Calculated properties

silver aluminum disulfide [No. 33], [001] axis strained uniaxially by +3%
functional: DFT (r2SCAN)
remark: doubtful
reciprocal of the direction-averaged inverse hole effective mass: 1.106 mₑ

copper cadmium germanium sulfide [No. 1]
functional: DFT (PBEsol)
remark: doubtful: the gap is so narrow that the bands may be inverted
effective mass of electrons: 0.07 mₑ

triuranium silicide [No. 140], (100) biaxial strain, ε = +0.8%
functional: hybrid DFT (HSE06)
remark: doubtful: the average over energy may be far from the value at the Fermi level itself, and can even change the other way
electronic DOS in a window of about ±0.2 eV centered on the Fermi energy: 1.012 states/eV per atom

Fe6 Ge4 Si2 Ti1 [No. 191]
functional: DFT (PBEsol)
remark: doubtful
formation enthalpy: -0.41 eV atom⁻¹

YAgAl intermetallic [No. 12]
functional: DFT (PBEsol)
bulk elastic modulus: 84 GPa

palladium telluride (Pd2Te3) [No. 166]
functional: DFT (PBEsol)
crystallographic density Dx: 8.580 g/cm^3
mean distance to the closest neighbouring atom: 2.658 Å
a: 4.031 Å
c-axis length: 49.16 Å
mean Pd-site bond distance (CN = 6): 2.669 Å

Cs3ScF6 [Fm-3m]
functional: SCAN+rVV10
atomic volume: 21.7 Å^3/atom

Ag1 Al1 O8 S1 Se1 [No. 12], C2/m atomic arrangement with 0% mixed pairs
functional: DFT (r2SCAN)
remark: doubtful: it relaxed to a cell whose proportions differ from the given one's by over 8%
E − E(Cm ordering): 2.245 meV/atom

InAuAs2 [C2/m], -0.8% biaxial strain in the (001) plane
functional: DFT (r2SCAN)
atomic volume: 22.2 Å^3/atom

manganese cobalt indium nitride (Mn2CoInN) [No. 123], (001) biaxial strain, ε = +1%
functional: hybrid DFT (HSE06)
max. atomic spin moment ms: 3.416 Bohr magnetons

magnesium lanthanum nitride (MgLa3N) [No. 47], (010) biaxial strain, ε = -2%
functional: v2-sregTM
electronic DOS in a window of about ±0.2 eV centered on the Fermi energy: 1.037 states/eV per atom

B2 CuTi
functional: DFT (LDA)
remark: doubtful
net magnetic moment μ: 0.31 Bohr magnetons per atom

VAg3 intermetallic [No. 221]
functional: hybrid DFT (HSE06)
calculated energy gap: 0.00 eV

FeNi9Cu2 intermetallic [No. 123]
functional: PET-OMat-S (machine-learned potential)
Voigt–Reuss–Hill shear modulus: 85.52 GPa
Young's modulus (Voigt–Reuss–Hill average): 222.8 GPa
second-order elastic constant C11: 253.4 GPa
second-order elastic constant C12: 155.3 GPa
second-order elastic constant C13: 156.3 GPa
second-order elastic constant C33: 253.1 GPa

Ge2 Ni3 Si1 [No. 156]
functional: DFT (r2SCAN)
remark: doubtful: it includes the strain energy of another functional's geometry
formation enthalpy: -0.11 eV atom⁻¹

titanium platinum phosphide (TiPt5P) [No. 123], biaxially strained by +3% in the (001) plane, cell otherwise fixed
functional: OFR2
electronic DOS in a window of about ±0.2 eV centered on the Fermi energy: 0.661 states/eV per atom
E_strain: 41.06 meV/atom
average in-plane stress (tensile positive): 13.34 GPa

francium sodium lithium selenide (Fr2NaLiSe2) [No. 115]
functional: DFT (r2SCAN)
reciprocal of the direction-averaged inverse hole effective mass: 1.107 mₑ

Sr2Co2In intermetallic [No. 71], spin polarisation off
functional: DFT (r2SCAN)
electronic DOS in a window of about ±0.4 eV centered on the Fermi energy: 1.118 states/eV per atom
total energy with respect to the ferromagnetically initialised solution: 408.6 meV per Co atom

LaMnGe [P4/nmm], -1% uniaxial strain along [001]
functional: DFT (r2SCAN)
remark: doubtful: it relaxed to a cell whose proportions differ from the given one's by over 8%
atomic volume: 23.0 Å^3/atom

In3 S2 Se2 [No. 12]
functional: DFT (r2SCAN)
crystallographic density Dx: 5.344 g/cm^3
mean distance to the closest neighbouring atom: 2.662 Å
a: 14.71 Å
lattice constant b: 3.918 Å
c-axis length: 6.748 Å
lattice angle β of the conventional cell: 115.2 degrees

vanadium niobium titanium nitride (VNb2TiN4) [No. 156]
functional: RPA@r2SCAN
formation enthalpy: -1.19 eV atom⁻¹

cerium ruthenium arsenide (CeRu2As2) [No. 139], (001) biaxial strain, ε = -1%
functional: DFT (PBEsol)
remark: doubtful
electronic DOS in a window of about ±0.2 eV centered on the Fermi energy: 1.643 states/eV per atom

mercury tantalum oxide (HgTa2O6) [No. 136], (001) biaxial strain, ε = +3%
functional: DFT (r2SCAN)
atomic volume: 13.2 Å^3/atom

CuAu-type NiPt
functional: DFT (LDA)
net magnetic moment μ: 0.00 Bohr magnetons per atom
experiment: NiPt (disordered, Fm-3m): saturation moment per atom = 0.25 μB (disordered, vibrating sample magnetometer)